DFT results

Compound, Method, Remark, Mass density ρm [g/cm3], Modulus of elasticity [GPa], Average cation coordination, Average bond distance [Å], Formation energy per atom [eV atom⁻¹]
non-crystalline Ga-Sn-Si-O (cation ratio Ga:Sn:Si = 37:33:30), r2SCAN+rVV10, a learned potential made the glass, 4.778, 99.2, 4.88, 1.900, -2.17